Simulation summary

Compound & Space group & System & Theory & Remark & Result & expt. \\
\hline
Mg2N5Zr3 & Cmmm & (010) surface & r²SCAN & - & surface energy 1.40 J m⁻² & - \\
MnRh2SbZn & P4/nmm & - & r²SCAN & - & ρ 9.06 g/cm³; E_coh 4.09 eV per atom; D(E_F) 0.371 per eV per atom & - \\
GaSe2 & P-1 & H in an interstitial position (H_i) & the study of a defect (r2SCAN+rVV10, against HSE06's band edges) & - & E_form (mid-gap Fermi level, growth conditions favoring the defect) 0.56 eV & - \\
Co22Pa5Sn3 & P3m1 & - & r²SCAN & - & magnetic moment per atom 0.90 μB per atom & - \\
Ag2HgO4Si & I-4 & - & r²SCAN & - & enthalpy of formation -1.22 eV per atom & - \\
hexagonal chromium disilicide & - & - & r²SCAN & - & enthalpy of formation -0.25 eV per atom & formation enthalpy = -100.5 kJ/mol (hexagonal, 298 K) \\
HoNi6PbPt24 & Pm & - & r²SCAN & 4f moments left out & maximum local magnetic moment 1.10 μ_B; net magnetization 0.25 T; absolute DOS spin polarization at E_F 22 %; energy of the lowest non-ferromagnetic order relative to the ferromagnetic state 9 meV per magnetic atom & - \\
Ga4S20Sn3Ta3 & P1 & - & r²SCAN & - & maximum local magnetic moment 0.18 μ_B; net magnetization 0.00 T; energy of the lowest non-ferromagnetic order relative to the ferromagnetic state -3 meV per magnetic atom & - \\
Nb4S4Ta & I4/m & (110) surface & r²SCAN & - & electron work function 3.48 eV & - \\
In5La2Te2 & I4/mmm & - & r2SCAN+rVV10 & - & average volume per atom 29.8 Å3/atom & - \\
H4Si2C2OF2 & Imm2 & - & HSE06 & - & theoretical min. direct gap 6.60 eV & - \\
O5Sr3Tl4 & P21/m & (102) surface & r²SCAN & - & surface energy 0.16 J m⁻² & - \\
CsHfReN4 & P63 & - & r2SCAN+rVV10 & - & enthalpy of formation -0.81 eV per atom & - \\
PtTa & P4/nmm & (001) surface & r²SCAN & - & surface energy 2.23 J m⁻² & - \\
CsS7W3 & C2 & - & r2SCAN+rVV10 & - & theoretical electronic band gap 1.38 eV & - \\
CsCuS7Te & P-1 & - & r2SCAN+rVV10 & - & magnetic moment per atom 0.00 μB per atom & - \\
As4Ho3O16Tl & Pmmn & - & r2SCAN+rVV10 & - & enthalpy of formation -2.32 eV per atom & - \\
Ti16V7SiO40 & P-1 & - & r2SCAN+U & - & average volume per atom 10.6 Å3/atom & - \\
Mg2O7Pa2 & Fd-3m & - & r²SCAN & - & bulk modulus B 163 GPa & - \\
LaNaO7Ta2 & Cmc21 & - & a search for hops corrected in HSE06 (with a learned potential, which alone relaxed some or all structures) & here with no correction for the supercell's size & E_m(V_O) along the lowest-barrier path (HSE06) 0.46 eV & - \\
Pt2W & Immm & (110) surface & r²SCAN & - & surface energy 2.21 J m⁻² & - \\
Cs6RbSiAs7S15 & P1 & - & an optimally tuned hybrid with spin-orbit coupling & - & theoretical electronic band gap 3.39 eV & - \\
CoN32Si14Tc & P-1 & - & r²SCAN & - & enthalpy of formation -0.47 eV per atom & - \\
Rb2MgS3 & P-1 & - & r2SCAN+rVV10 & - & average volume per atom 29.4 Å3/atom & - \\
Al2Th & I41/amd & - & r²SCAN & - & ρ 6.71 g/cm³; decomposition energy (negative if stable) -58 meV per atom; E_coh 4.88 eV per atom; D(E_F) 0.10 per eV per atom & Al2Th (AlB2 type, P6/mmm): density = 6.85 g/cm³ (powder, X-ray density) \\
Ta2S & P2/c & - & r²SCAN & - & enthalpy of formation -0.69 eV per atom & - \\
O8ScTi3 & P-1 & - & r2SCAN+U & - & shear modulus 49 GPa; Young's modulus E 134 GPa & - \\
Li2In4GaAlSb4Te4 & P-42m & (100) surface & r2SCAN+rVV10 & - & surface energy 0.66 J m⁻² & - \\
AgCs2Te4V & Fddd & (001) surface & r2SCAN+rVV10 & - & surface energy 0.18 J m⁻² & - \\
Hf5N10Sc2Ti2 & P-1 & - & r²SCAN & - & enthalpy of formation -1.97 eV per atom & - \\
orthorhombic LaBCO & - & - & r²SCAN & - & maximum local magnetic moment 0.43 μ_B; net magnetization 0.00 T; absolute DOS spin polarization at E_F 0.00 %; energy of the lowest non-ferromagnetic order relative to the ferromagnetic state -28 meV per magnetic atom & - \\
LBO (LBO) & - & - & HSE06 & - & theoretical min. direct gap 8.35 eV & band gap = 7.78 eV (298 K, direct) \\